DFT results

compound; case; theory; remark; result
Co segregated to the coincidence interface between Mo(110) and TiN(001); areal solute density 1/0.84 nm⁻², commensurate 12:10 surface cells, θ = 26.2°, ε(TiN) = -1.9%, -4.1%; r²SCAN; "not checked against measurements; an idealized interface, with no sites tried inside the TiN; the fracture surfaces are metastable"; free-surface segregation energy from a substitutional site in bulk Mo (negative if bound) (solute on the TiN fracture surface) 1.99 eV
Ga at the Σ7 (321)[-111] symmetric tilt grain boundary in bcc Mo; one segregated atom for every 0.93 nm² of boundary; r²SCAN; not checked against measurements; free-surface segregation energy from a substitutional site in bulk Mo (negative if bound) (solute at its most stable site on either fracture surface) -1.57 eV
Mg solute atom at a CSL interface of Mo(110) and Ti(0001); Γ = 1/1.05 atoms/nm², 15:14 interface supercell, twisted by 0.4°, Ti lattice strained 1.4% and -0.6%; r²SCAN; "not checked against measurements; an idealized interface, with no sites tried inside the Ti; the partner has distorted; a lower, rearranged form isn't counted; the host has moments that may be an artifact"; free-surface segregation energy from a substitutional site in bulk Mo (negative if bound) (solute on the Mo fracture surface) -1.25 eV
Ni-segregated Mo(110)/wz-AlN(000-1) coincidence interface, N-terminated; areal solute density 1/0.84 nm⁻², commensurate 6:5 surface cells, θ = 19.5°, ε(AlN) = 1.4%, -0.6%; r²SCAN; "not checked against measurements; an idealized interface, with no sites tried inside the AlN; includes a transfer of charge that parted faces wouldn't have"; free-surface segregation energy from a substitutional site in bulk Mo (negative if bound) (solute on the AlN fracture surface) -2.05 eV
Ga at the coincidence interface of Mo(110) with Ru(0001); one solute atom per 1.05 nm², matched at 15:16 surface cells, rotated by 24.7°, Ru strained by 3% and 0.9%; r²SCAN; "not checked against measurements; an idealized interface, with no sites tried inside the Ru"; free-surface segregation energy from a substitutional site in bulk Mo (negative if bound) (solute on the Ru fracture surface) -0.74 eV